Simulation summary

[r2SCAN+U] yttrium magnesium nickel oxide (Y2MgNiO6) (P21/m, No. 11): formation energy from the elements = -2.82 eV/atom
[hybrid DFT (HSE06)] BaLaSiO3N (Pnma): calculated direct gap Eg^dir = 4.20 eV
[hybrid DFT (HSE06)] Zn3Ga6Al4Ge3P16 (P-43n, No. 218): calculated direct gap Eg^dir = 2.23 eV
[DFT (r2SCAN)] BaMg3Ga2Ge2O10Cl2 (P-1, No. 2): calculated density = 4.36 g/cm3, E_compound − E_competing phases = 35 meV atom⁻¹, E_coh = 5.00 eV/atom
[r2SCAN+D4] H4Si3O4 (I-42d): net spin moment = 0.00 μB per atom
[r2SCAN+rVV10] ZnBePN3 (Cc, No. 9): net spin moment = 0.00 μB per atom
[DFT (r2SCAN)] Heusler Fe2TiAl, (111) facet: surface energy per unit area = 2.23 J/m2
[LDA against the same mixture] BeSiP2 (I-42d, No. 122), compare: mixture: ΔE_LDA vs. competing-phase mixture = -133 meV atom⁻¹
[r2SCAN+rVV10] Rb11Cu4Nb5Te20 (P1): average volume per atom = 38.2 Å3/atom
[DFT (r2SCAN)] ZrNb7In20 (Cmcm): incompressibility = 97 GPa
[r2SCANh] Cu17AuIn9Ga9O36 (P3m1): formation energy from the elements = -1.38 eV/atom
[r2SCAN+rVV10] thallium gallium ditelluride (C2/c, No. 15): formation energy from the elements = -0.40 eV/atom